Task: estimate the r2SCAN+U result for Cu3Ti2Ta2O12 [C2/m].
Answer: O 2p PDOS per atom integrated over occupied states 5.0 and VBM-referenced center of mass of the occupied O 2p partial DOS -2.84 eV